Simulation summary

When pyridine adsorbed on a free sheet of graphene (coverage 0.77 per nm², intact) is calculated with r²SCAN+rVV10, the Bader charge on the adsorbate (net, positive for electron loss) is 0.01 e and the adsorbate-induced work function change is 0.00 eV.

We ran r²SCAN+rVV10 on the reaction Ru(chd)(CO)3 → C9H7O3Ru* + H* (by C-H scission, on the surface's metal atoms; Ru(chd)(CO)3 = tricarbonyl(1,3-cyclohexadiene)ruthenium) at a full inhibitor layer of butanethiol (bound by BuSH → C4H9S* + ½ H2; 5.6 per nm²), less one molecule per cell, on bare TiN(100) slab (1.78 nm² cell) (remark: not checked against measurements; from a constrained structure, not a true saddle; the reference layer relaxed to a lower form) and found that its apparent activation energy relative to the separated reactants is 2.73 eV, its activation energy E$_a$ referenced to the adsorbed state is 3.22 eV and its change in transition-state energy on inhibition, inhibited minus uninhibited, most favourable site on each surface is 3.08 eV.

We ran scalar-relativistic r²SCAN on an isolated pair of neutral Sc and Te atoms (lowest electronic state found, spin-unrestricted) and found that its spin-squared expectation value ⟨S²⟩ at 0.25 Å is 0.79, its spin-squared expectation value ⟨S²⟩ at 0.3 Å is 1.76, its spin-squared expectation value ⟨S²⟩ at 0.35 Å is 0.76, its spin-squared expectation value ⟨S²⟩ at 0.4 Å is 0.76, its spin-squared expectation value ⟨S²⟩ at 0.45 Å is 0.76 and its spin-squared expectation value ⟨S²⟩ at 0.5 Å is 0.76.

We ran harmonic transition-state theory on r²SCAN+rVV10//rev-vdW-DF2 on the reaction cyclo[C(CH2CH3)(SiCl)CHCHCHCH]* → (EtCp)* + SiCl* on Ni/Si-terminated NiSi(010) (axes b < a < c) (remark: the same calculation in rev-vdW-DF2 missed its lab check on barriers) and found that its log10 k$_{fwd}$ (s⁻¹) at 200 °C is 4.3, its log10 k$_{fwd}$ (s⁻¹) at 300 °C is 5.8, its log10 k$_{fwd}$ (s⁻¹) at 400 °C is 6.9 and its log10(k$_{rev}$/s⁻¹) at 300 °C, per site at unit coverages is 0.7.

We ran LAK on r²SCAN geometries on an O atom (bonded to 1 In, 1 Ga and 1 Zn; 4.00 Å from the defect) at interstitial H (charge +1; as a hydroxyl; nearest metals In at 2.6 Å, Zn at 2.6 Å, In at 2.6 Å, In at 2.6 Å and In at 2.7 Å) in amorphous mixed oxide of indium, gallium and zinc in the atomic proportions 5:1:3 (remark: such values missed their lab check; a learned potential made the glass) and found that its nuclear quadrupole coupling constant C_Q of ¹⁷O is 5.12 MHz.

We ran transition-state theory on rev-vdW-DF2//r²SCAN+rVV10 on the reaction SiHCl3(g) → SiHCl2* + Cl* (dissociative adsorption; SiHCl2 goes to the Ge adatom and Cl to the Ge rest atom) at an adatom and the nearest rest atom (bare Ge and bare Ge) on clean germanium (111) surface with a 2×2 array of adatoms (1.66 nm² cell) (remark: r2SCAN+rVV10 missed its lab check on barriers) and found that its log10(rate/s⁻¹) per free site from the gas at 1 Torr, 300 °C is -5.9, its log10(rate/s⁻¹) per free site from the gas at 1 Torr, 400 °C is -4.8, its log10(rate/s⁻¹) per free site from the gas at 1 Torr, 500 °C is -3.9, its log10 of the rate constant in s⁻¹ from the adsorbed state at 300 °C is 1.9, its log10 of the rate constant in s⁻¹ from the adsorbed state at 400 °C is 3.4 and its log10 of the rate constant in s⁻¹ from the adsorbed state at 500 °C is 4.6.

We ran optB88-vdW on rev-vdW-DF2 geometries on an ordered monolayer of the thiol C10H5F17S (R-SH → RS* + ½ H2, R = 1H,1H,2H,2H-perfluorodecyl) on clean Ta(110) (2.61 molecules per nm², 1 per cell) (remark: not checked against measurements; noisy by about 0.05 eV) and found that its work function of the surface without the monolayer is 4.99 eV.

We ran HSE06 on r²SCAN geometries on an O atom (bonded to 3 In and 1 Ga; 3.10 Å from the defect) at an O vacancy holding two H (charge +2; as one H on metal and a hydroxyl; the missing O was bonded to 3 In and 1 Zn; nearest metals In at 2.0 Å, In at 2.3 Å, In at 2.4 Å, Zn at 2.4 Å and Zn at 3.0 Å) in am-InGaZnO$_4$ (remark: such values missed their lab check; a learned potential made the glass) and found that its nuclear quadrupole coupling constant C_Q of ¹⁷O is -1.97 MHz.

When one Al atom on free-standing graphene with a divacancy whose 4 rim atoms each carry one H is calculated with HSE06+rVV10 on r²SCAN+rVV10 geometries (remark: not checked against measurements), the out-of-plane migration barrier through the layer from the landing site is 1.77 eV.

We ran RPBE//rev-vdW-DF2 on BN adsorbed on Rh(211) (remark: the same calculation in rev-vdW-DF2 missed its lab check) and found that its ΔE$_f$ (vs. BH$_3$(g), NH$_3$(g), H$_2$(g)) is -1.27 eV.

We ran HSE06 on r²SCAN geometries on a Zn atom (neighbours O at 1.92, 1.95 and 1.96 Å; H at 1.63 Å; nearest metal Zn at 2.99 Å; 1.63 Å from the defect) at an O vacancy holding two H (charge +2; as one H on metal and a hydroxyl; the missing O was bonded to 2 Ga and 1 Zn; nearest metals Ga at 1.7 Å, Ga at 2.1 Å, Zn at 2.2 Å, Zn at 3.3 Å and Zn at 3.5 Å) in amorphous oxide of Ga and Zn in the atomic ratio 1:1 (remark: such values missed their lab check; a learned potential made the glass) and found that its ⁶⁷Zn quadrupole coupling C_Q (eQV_zz/h) is 19.7 MHz and its asymmetry parameter η of the electric field gradient tensor is 0.72.

When the etch step (*O)3SiCl + HF(g) → (*O)3SiF + HCl(g) (HF replacing Cl) on α-cristobalite SiO2(101) with 4.9 single silanols per nm² (1.63 nm² cell) is calculated with HSE06-D3(BJ)//r²SCAN+rVV10 (remark: not checked against measurements), the ΔE$_{ads}$ prior to reaction (< 0 when bound) is -0.68 eV, the energy of the separated products relative to the separated reactants is -0.43 eV, the energy of the adsorbed products relative to the separated reactants is -0.76 eV and the desorption energy E$_{des}$ of the volatile product is 0.34 eV.

When C on Si's site near the interface of SiO2 on the polar faces of 4H-SiC (5.8 Å into the 4H-SiC from interface 1, the Si face, (0001), of 4H-SiC against SiO2) is calculated with DFT-HSE06 (remark: one site in one model; shallow levels aren't counted), the thermodynamically stable charge state over the entire 4H-SiC band gap is 0.00 e.

We ran ωB97M-V//ωB97X-D3(BJ) on gaseous Co(acac)2 (name: bis(acetylacetonato)cobalt) (remark: a ground state's spin is unsure) and found that its Co 3d contribution to the orbital occupied by the extra electron at the optimized anion geometry is 88 %, its Co 4s contribution to the orbital occupied by the extra electron at the optimized anion geometry is 9 % and its excess-electron orbital RMS radius (optimised anion) is 1.1 angstrom.

We ran HISS on interstitial H near the interface of amorphous HfO2 on amorphous InGa3Zn2O8 (0.6 Å into the amorphous InGa3Zn2O8 from interface 2, bonded to 1 O at charge +1, bonded to 1 Ga + 1 Hf at charge -1) (remark: one site in one model; one charge is only metastable; the same calculation in HSE06 missed its lab check) and found that its ε(+1/0) − E$_{VBM}$, a-InGa$_3$Zn$_2$O$_8$ is 6.23 eV.

We ran DD-RSH-CAM on a boron dopant on a hafnium site (B$_{\mathrm{Hf}}$) in tetragonal HfO$_2$ (remark: this method missed its lab check) and found that its (3+/2+) charge transition level above the VBM is 2.03 eV and its (3+/2+) charge transition level below the CBM is 5.29 eV.